Simulation summary

compound & symmetry & system & theory & cell volume per atom [Å³/atom] \\
\hline
gamma-molybdenum monocarbide & - & under an applied pressure of 15 GPa & CHGNet 0.3.0 (machine-learned potential) & 10.1 \\
Mg$_2$Ni$_3$B & R-3m & - & r²SCAN & 11.5 \\